Calculated properties

LAK on r2SCAN geometries predicts that an O atom (bonded to 1 In and 2 Ga; 3.36 Å from the defect) at an O vacancy (charge +2; the missing O was bonded to 2 In and 1 Ga; nearest metals Ga at 1.7 Å, In at 2.5 Å, In at 2.7 Å, Zn at 3.1 Å and In at 3.4 Å) in low-density amorphous structure of InGaZnO4 at 4.75 grams per cubic centimetre (remark: such values missed their lab check; a learned potential made the glass) has a quadrupole coupling C_Q of ¹⁷O of 4.70 MHz.
hybrid DFT (HSE06) predicts that the F_{i}–N_{O} pair in alpha-quartz silica (P3_221) (charge +1, spin 1/2, about C1 symmetry, nucleus: Si with 3 O at 1.58 Å and 1 N at 1.84 Å, 1.84 Å from the atom with the most spin) (remark: the isotropic part lacks core polarization) has a principal ²⁹Si hyperfine value (smallest in size) of 24.5 MHz, a principal ²⁹Si hyperfine value (middle in size) of 24.8 MHz and a principal ²⁹Si hyperfine value (largest in size) of 25.5 MHz.